the reaction CH3OH* → CH2OH* + H* on Ir(111) precovered with 3.9 CO per nm², 1.03 nm² cell
functional: rev-vdW-DF2
C–H distance in the transition state, breaking bond: 1.47 Å
absolute value of the transition-state imaginary frequency, frozen slab: 793 1/cm
q_ads(TS), net Bader charge: 0.12 e
ΔZPE‡ (forward): -0.15 eV

elementary step cyclo[CH2CH2CH2CHCH2CH2CHCH]* → 1,5-COD* + H* over Rh(100), cod: 1,5-cyclooctadiene
functional: rev-vdW-DF2
C–H distance in the transition state, breaking bond: 1.37 Å
absolute value of the transition-state imaginary frequency, frozen slab: 305 1/cm
q_ads(TS), net Bader charge: -0.09 e
ΔZPE‡ (forward): -0.09 eV

CH3CH(CH3)OH* → CH3C(CH3)OH* + H* on Ru(0001) precovered with 2.9 PF3/nm², 1.02 nm² of surface per periodic cell
functional: rev-vdW-DF2
C–H distance in the transition state, breaking bond: 1.52 Å
absolute value of the transition-state imaginary frequency, frozen slab: 841 1/cm
q_ads(TS), net Bader charge: 0.03 e
ΔZPE‡ (forward): -0.16 eV